Simulation summary

HSEsol gives the (100) surface plane of Ga₂MnWO₈ (Cmmm) (9.5 Å thick film) a magnetic moment of 0.2 μ_B/atom.

HISS predicts that a (110)-oriented film of CaLaCuGa (thickness ≈ 10 Å, Sr substituted for the outermost Ca) has a density of electronic states g(E) within roughly 0.2 eV on either side of the Fermi level of 0.361 states/eV per atom.

r²SCAN gives YSc₃GaN₅ (Imm2) an electron effective mass of 0.33 mₑ.

RS-DDH gives a neutral Zn vacancy in SrZn₂F₆ (C2/m) (periodic cell with 36 atoms) (remark: doubtful) a total magnetization of the cell of 2 μB.

HISS predicts that the (100) surface plane of Al₆P₅Sb (C2) (5.9 Å thick film) has an electron affinity of 4.9 eV.

PET-OMAD-S (machine-learned potential) gives HgBiAs (R3m) a V/N of 27 A^3/atom.

r²SCAN predicts that a neutral Mg vacancy (site 2 of 2) in Mg₂FeRh₄Ge (P4/mmm) (periodic cell with 32 atoms) has an average outward movement of the atoms coordinating the defect site of -0.060 angstrom and a largest displacement of a host atom of 0.060 angstrom.

HSE06 gives CrRhPtPd (Pm) a density of electronic states g(E) within roughly 0.4 eV on either side of the Fermi level of 0.535 states/eV per atom and a highest spin magnetic moment among all atomic sites of 3.205 μB.

HSE06 gives the (001) surface of La5SiTe4 (I4/m) (12.7 Å film) a work function Φ of 2.8 eV.

vdW-DF-C09 predicts that the (110) surface of TaMnCo2 (Fm-3m) (8.3 Å film) (remark: doubtful: the result may owe much to the strain of another method's geometry) has a work function Φ of 4.5 eV.

r²SCAN predicts that the (010) surface plane of Y₂PdGa₂ (C2/m) (8.6 Å thick film) has a density of electronic states g(E) within roughly 0.2 eV on either side of the Fermi level of 0.751 states/eV per atom.

r²SCAN predicts that the (110) surface plane of Ti₃Pd₂ (P4/mmm) (4.0 Å thick film) has a density of electronic states g(E) within roughly 0.2 eV on either side of the Fermi level of 1.062 states/eV per atom, a near-E_F spin polarization of 32.49 % and a highest spin magnetic moment among all atomic sites of 1.049 μB.

N12 gives Ti₂MnF₉ (P3̄m1) (remark: doubtful: it includes the strain energy of another functional's geometry) an E_f of -3.2 eV per atom.

OFR2 predicts that the neutral As self-interstitial in MnTi₃C₂As₂ (P3m1) (periodic cell with 32 atoms) has a density of electronic states g(E) within roughly 0.4 eV on either side of the Fermi level of 0.428 states/eV per atom, a near-E_F spin polarization of -5.21 %, a total magnetization of the cell of 6.823 μB and a highest spin magnetic moment among all atomic sites of 2.201 μB.

r²SCAN predicts that Si substituting for P in Ag3PSe4 (P-43n) (1 in 4) has a substitutional energy of -1.2 eV.

r²SCAN gives PuOs₂Si₂ (I4/mmm) a density of electronic states g(E) within roughly 0.2 eV on either side of the Fermi level of 0.773 states/eV per atom, a near-E_F spin polarization of 17.87 % and a highest spin magnetic moment among all atomic sites of 5.020 μB.